Computed values

compound	case	method	remark	log10 of the forward rate constant in s⁻¹ (200 °C, per site at unit coverages)	log10 of the forward rate constant in s⁻¹ (300 °C, per site at unit coverages)	log10 of the forward rate constant in s⁻¹ (400 °C, per site at unit coverages)
the reaction Ru(PhEt)(chd)* + O* → Ru(cyclo[C(CHCH3)CHCHCHCHCH])(chd)* + OH* on Ru(10-11)	PhEt: ethylbenzene, chd: 1,3-cyclohexadiene	harmonic transition-state theory on RPBE//rev-vdW-DF2	an adsorbed state has a lower form, perhaps behind a barrier	-3.9	-0.9	1.2